DFT results

AgMnO2 (C2/m) (at 300 K) was studied in r²SCAN+U, where its median group speed of heat-carrying modes in the direction of poorest heat conduction equals 2.0 km s⁻¹ and its median heat-carrier lifetime in the least thermally conductive direction equals 10 ps. Ca2GaGeN (P21/m) (at 300 K) was studied in r2SCAN, where its median speed of heat-carrying phonons along the highest-κ direction equals 2.2 km s⁻¹ and its median relaxation time of heat-carrying phonons along the highest-κ direction equals 8.3 ps. Within r²SCAN+rVV10, WTeSe (C2/m) (for T = 600 K) is found to have a median group speed of heat-carrying modes in the direction of poorest heat conduction of 1.0 km s⁻¹ and a median heat-carrier lifetime in the least thermally conductive direction of 62 ps. Cu2MoSe4 (P-42m) (at 600 K) was studied in r²SCAN+rVV10, where its median speed of heat-carrying phonons along the highest-κ direction equals 1.6 km s⁻¹ and its median relaxation time of heat-carrying phonons along the highest-κ direction equals 9.4 ps. SrBiO2Br (Cmcm) (for T = 300 K) was studied in r2SCAN, where its median speed of heat-carrying phonons along the highest-κ direction equals 1.8 km s⁻¹ and its median relaxation time of heat-carrying phonons along the highest-κ direction equals 8.6 ps. Hf2N2Se (P63/mmc) (at 600 K) was studied in r2SCAN, where its median group speed of heat-carrying modes in the direction of poorest heat conduction equals 1.8 km s⁻¹ and its median heat-carrier lifetime in the least thermally conductive direction equals 8.5 ps. InSiTe (R-3m) (at 600 K) was studied in r²SCAN+rVV10, where its median speed of heat-carrying phonons along the highest-κ direction equals 1.6 km s⁻¹ and its median relaxation time of heat-carrying phonons along the highest-κ direction equals 24 ps. BiAlO3 (Pmc2_1) (for T = 300 K) was studied in r2SCAN, where its median group speed of heat-carrying modes in the direction of poorest heat conduction equals 2.0 km s⁻¹ and its median heat-carrier lifetime in the least thermally conductive direction equals 6.7 ps.